Formula & Space group & Method & Result \\
\hline
rocksalt dysprosium monosulfide & - & r2SCAN & bare Drude plasma energy 7.14 eV; energy of the lowest-lying plasmon 3.09 eV; photon-energy span of the clear window above the plasmon 0.00 eV; localised surface plasmon Q factor (−ε$_{1}$/ε$_{2}$) for 633 nm light 4.9; solar absorptivity of the opaque material 18 %; daylight transmission at 10 nm thickness 76 % \\
Zn$_{3}$PdBa$_{4}$ & Pmm2 & r2SCAN & free-carrier plasma frequency 2.58 eV; root-mean-square Fermi velocity 3.21 ×10⁵ m/s; λ × ρ$_{0}$ 26.4 ×10⁻¹⁶ Ω m²; minimum plasma frequency 1.45 eV; maximum plasma frequency 3.00 eV; electrical resistivity times electron mean free path (ρ·λ) for transport along the best axis 20.0 ×10⁻¹⁶ Ω m² \\